[HSE06 hybrid DFT] C15H9BrCl2O in P-1, #2: calculated minimum vertical gap between the valence and conduction bands = 2.89 eV, calculated band gap with SOC = 2.88 eV
[r2SCAN meta-GGA] Fr4Sr3F10 in I4/mmm, #139: calculated minimum vertical gap between the valence and conduction bands = 6.27 eV, calculated band gap with SOC = 6.08 eV, calculated lowest direct energy gap with spin–orbit effects = 6.12 eV
[HSE06 hybrid DFT] RbTlS5 in Cm, #8: calculated minimum vertical gap between the valence and conduction bands = 2.56 eV, calculated band gap with SOC = 2.14 eV, calculated lowest direct energy gap with spin–orbit effects = 2.49 eV
[r2SCAN+U] BiFe(AsO4)2 in I-4m2: calculated minimum vertical gap between the valence and conduction bands = 0.84 eV, calculated band gap with SOC = 0.79 eV
[r2SCAN meta-GGA] MgSn(PO4)2 in C2/m, #12: calculated minimum vertical gap between the valence and conduction bands = 3.85 eV, calculated band gap with SOC = 3.79 eV
[HSE06 hybrid DFT] Mo(S2O5)(SO4) in Cc, #9: calculated minimum vertical gap between the valence and conduction bands = 2.18 eV
[HSE06 hybrid DFT] Cs2KCl3 in P-3m1, #164: calculated minimum vertical gap between the valence and conduction bands = 6.29 eV, calculated band gap with SOC = 6.26 eV
[HSE06 hybrid DFT] CdB2O2(OH)4 in C2/c: calculated minimum vertical gap between the valence and conduction bands = 6.45 eV, calculated band gap with SOC = 6.02 eV
[HSE06 hybrid DFT] 84R-SiC: calculated minimum vertical gap between the valence and conduction bands = 4.08 eV, calculated band gap with SOC = 2.86 eV [observed: SiC (3C, F-43m): smallest direct gap 6.0 eV (298 K); SiC (6H, P63mc): band gap 3.02 eV (298 K)]
[HSE06 hybrid DFT] Tl2CuPSe4 in I-4, #82: calculated minimum vertical gap between the valence and conduction bands = 1.71 eV, calculated band gap with SOC = 1.40 eV, calculated lowest direct energy gap with spin–orbit effects = 1.60 eV
[r2SCAN meta-GGA] AcO(NO3) in Pmmn, #59: calculated minimum vertical gap between the valence and conduction bands = 2.88 eV, calculated band gap with SOC = 2.84 eV
[HSE06 hybrid DFT] CaGa2SiN4 in I-42m, #121: calculated minimum vertical gap between the valence and conduction bands = 3.47 eV, calculated band gap with SOC = 3.11 eV